Calculated properties

bare Ru(0001), band of the Si-C stretch of CH3 bonded to Si (the lower in wavenumber of 2 such; one mode per cell) at the reacting site after the step SiMe3* → SiMe2* + Me* (earlier: SiMe3(NMe2) dissociates at its bond to NMe2), 1.0 nm² cell
functional: GGA-PBEsol
remark: the product may have lower forms
mean length of the stretching bonds: 1.934 Å

hydroxyl-terminated monoclinic HfO2(-111) with 2.3 terminal and 2.3 bridged OH per nm², band of the antisymmetric Hf-O stretch of O bonded to two Hf (mixed with the antisymmetric Hf-O stretch of O bonded to three Hf; one mode per cell) at the reacting site after the step O-H* + O-Hf(OH)3* → (O)2Hf(OH)2* + H2O (earlier: HfCl4 binds at O-H and loses Cl as HCl, then H2O replaces the grafted group's Cl with OH, releasing HCl (three times)), 1.3 nm² per periodic cell
functional: r²SCAN+rVV10
remark: the product may have lower forms
mean length of the stretching bonds: 1.914 Å
Cartesian force constant between the bond's two atoms (along the bond): 23.1 eV/Å²

bare Mo(110), band of the symmetric C-H stretch of CH3 bonded to C (2 modes per cell) at the reacting site after the step SiH3(NiPr2) → SiH3* + NiPr2*, 1.1 nm² cell
functional: r²SCAN+rVV10
remark: the product may have lower forms
mean length of the stretching bonds: 1.093 Å
Cartesian force constant between the bond's two atoms (along the bond): 29.8 eV/Å²

Q³ α-cristobalite SiO2(101) surface (4.9 SiOH nm⁻²), band of the symmetric C-H stretch of CH3 bonded to Si (2 modes per cell) at the reacting site after the step O-H* + SiMe3(NEt2) → O-SiMe2(NEt2)* + CH4, 1.6 nm² per periodic cell
functional: r²SCAN+rVV10
remark: the product may have lower forms
mean length of the stretching bonds: 1.094 Å
Cartesian force constant between the bond's two atoms (along the bond): 30.1 eV/Å²

β-Si3N4(0001) with 6.0 NH2 and 6.0 NH per nm², band of the antisymmetric C-H stretch of CH3 bonded to C (4 modes per cell) at the reacting site before the step N-Hf(NH2)(NEtMe)2* + NH3 → N-Hf(NH2)2(NEtMe)* + HNEtMe (earlier: Hf(NEtMe)4 binds at N-H and loses NEtMe as HNEtMe, then NH3 replaces the grafted group's NEtMe with NH2, releasing HNEtMe), 1.5 nm² cell
functional: GGA-PBEsol
mean length of the stretching bonds: 1.104 Å

pristine Si(001)(2×1), band of the Si-H stretch of SiH bonded to B, two Si and Sn (one mode per cell) at the reacting site after the step BH3(g) → BH2* + H* (at the two atoms of one dimer (bare Si and bare Sn)), 2.4 nm² per periodic cell
functional: rev-vdW-DF2
remark: the product may have lower forms
mean length of the stretching bonds: 1.519 Å

a-InGaZnO4 (6.9 OH/nm²), band of the Zn-O stretch of O bonded to two Ga and two Zn (mixed with the Zn-C stretch of CH2 bonded to C and Zn; one mode per cell) at the reacting site before the step O-H* + O-ZnEt* → (O)2Zn* + C2H6 (earlier: ZnEt2 binds at O-H and loses Et as C2H6), 1.2 nm² per periodic cell
functional: r²SCAN+rVV10
remark: one small patch, and a learned potential made the glass
mean length of the stretching bonds: 1.918 Å
Cartesian force constant between the bond's two atoms (along the bond): 8.3 eV/Å²
share of the named motion in the band: 26 %

hydroxylated hexagonal La2O3(0001), with 10.0 OH per nm², band of the O-H stretch of OH bonded to three La (3 modes per cell) at the reacting site before the step O-H* + HfCl4 → O-HfCl3* + HCl, 1.2 nm² cell
functional: r²SCAN+rVV10
remark: one of several forms of this termination
mean length of the stretching bonds: 0.961 Å
Cartesian force constant between the bond's two atoms (along the bond): 50.3 eV/Å²

bare Al(111) surface, band of the symmetric Ru-C stretch of CH bonded to two C and Ru (one mode per cell) at the reacting site after the step RuCp2 → Ru(C5H5)* + C5H5*, 1.1 nm² per periodic cell
functional: r²SCAN+rVV10
remark: the product may have lower forms
mean length of the stretching bonds: 2.260 Å
Cartesian force constant between the bond's two atoms (along the bond): 4.2 eV/Å²

GaN(10-10) fully covered with Ga–NH2 and N–H groups (one adsorbate per top-layer Ga or N), band of the symmetric N-H stretch of weakly hydrogen-bonded NH2 bonded to Ga (one mode per cell) at the reacting site after the step N-H* + HfCl4 → N-HfCl3* + HCl, 1.0 nm² per periodic cell
functional: r²SCAN+rVV10
remark: the product may have lower forms
mean length of the stretching bonds: 1.016 Å
Cartesian force constant between the bond's two atoms (along the bond): 40.5 eV/Å²
hydrogen-bond length from H to Cl: 2.68 Å

AlN(10-10), with one OH on each top Al and one H on each top N, band of the Al-O stretch of OH bonded to Al (mixed with the bend of OH bonded to Al; 3 modes per cell) at the reacting site before the step O-H* + SiMe3(NMe2) → O-SiMe3* + HNMe2, 0.9 nm² cell
functional: rev-vdW-DF2
mean length of the stretching bonds: 1.752 Å

Si0.5Ge0.5(100) dimer row with OH on Si and H on Ge in every dimer, alternating side to side, band of the Ge-H stretch of GeH bonded to three Si (one mode per cell) at the reacting site before the step O-H* + MoO2Cl2 → O-MoO2Cl* + HCl, 1.2 nm² per periodic cell
functional: rev-vdW-DF2
remark: one random arrangement of the alloy
mean length of the stretching bonds: 1.558 Å

bare W(110), band of the C-H stretch of CH bonded to two C and W (the highest in wavenumber of 3 such; 2 modes per cell) at the reacting site after the step aniline → NHPh* + H* (aniline dissociates at a bond to H), 1.1 nm² cell
functional: r²SCAN+rVV10
remark: the product may have lower forms
mean length of the stretching bonds: 1.085 Å
Cartesian force constant between the bond's two atoms (along the bond): 32.5 eV/Å²

bare Ir(111) surface, band of the antisymmetric C-H stretch of CH3 bonded to Ir (2 modes per cell) at the reacting site after the step GaMe3 → GaMe2* + Me*, 1.0 nm² per periodic cell
functional: rev-vdW-DF2
remark: the product may have lower forms
mean length of the stretching bonds: 1.101 Å

bare Pt(111) surface, band of the symmetric Pt-O stretch of O bonded to three Pt (mixed with the Pt-O stretch of O bonded to Pt and Ru; one mode per cell) at the reacting site after the step RuO4 → RuO3* + O*, 1.1 nm² per periodic cell
functional: GGA-PBEsol
remark: the product may have lower forms
mean length of the stretching bonds: 2.028 Å